At the r2SCAN+rVV10 level, NaNi$_{3}$O$_{6}$Br (space group P1) shows a magnetic moment of 0.00 μB/atom.

According to r2SCAN+D4, SiHCl3 (space group Pnma) has a magnetic moment of 0.00 μB/atom.

According to DFT-PBE, Na$_{2}$ZnSiO$_{4}$ (sodium zinc orthosilicate) (space group Pc) has a magnetic moment of 0.00 μB/atom.

At the r2SCAN+rVV10 level, Rb$_{2}$NaCuCl$_{6}$ (space group P$\bar{3}$m1) shows a magnetic moment of 0.00 μB/atom.